Simulation summary

Zr₂NiZn₆ (space group P3̄m1) / r2SCAN meta-GGA / plasma frequency: 3.28 eV / rms Fermi velocity: 3.52 ×10⁵ m/s / resistivity times mean free path: 17.8 ×10⁻¹⁶ Ω m² / lowest plasma frequency: 2.93 eV / highest plasma frequency: 3.90 eV / resistivity times mean free path along best axis: 13.9 ×10⁻¹⁶ Ω m²
Ba₂Zn₂As₂O (space group C2/m) / r2SCAN meta-GGA / electron density of states mass: 0.43 m_e / effective density of conduction states at 300 K: 7.2e+18 per cm³ / distance to the next conduction band: 1.07 eV / hole mass: 0.59 m_e / hole density of states mass: 1.4 m_e / effective density of valence states at 300 K: 4.4e+19 per cm³
Zr₃NbV₈ (space group R3m) / r2SCAN meta-GGA (remark: elastically unstable) / density: 6.50 g/cm³
Ti₇Cr₆ (space group C2/m) / r2SCAN meta-GGA / resistivity times mean free path along worst axis: 63.5 ×10⁻¹⁶ Ω m²